Computed values

Compound; Case; Theory; Remark; Result
Mo(NtBu)2(NMe2)2 adsorbed on Si0.5Ge0.5(100)-(2×1), with one H on each dimer atom; coverage 0.41 × 10¹⁴ cm⁻², molecular state; r2SCAN+rVV10; one random arrangement of the alloy; min. nonbonded d(H···Ge), H in adsorbate, Ge in surface 3.07 Å
HF on unpassivated Ge(111) (2×2) with adatoms and rest atoms; coverage 0.60 × 10¹⁴ cm⁻², molecular state; r2SCAN+rVV10; -; "min. nonbonded d(H···Ge), H in adsorbate, Ge in surface 2.32 Å; largest change in F–H bond distance upon adsorption 0.025 Å"